1. LiRh2As (Fm-3m, no. 225): r2SCAN atomic volume 12.7 Å³ per atom